{"formula": "hexagonal YLuRu6C4", "sg": "P6/mmm", "case": "+2.25% biaxial strain in the (0001) plane", "xc": "PBEsol", "DOS near EF (about ±0.4 eV) [states/eV per atom]": 0.475, "strain-induced change in total energy [meV atom⁻¹]": 17.55, "average in-plane stress (σxx + σyy)/2 (tensile > 0) [GPa]": 10.56}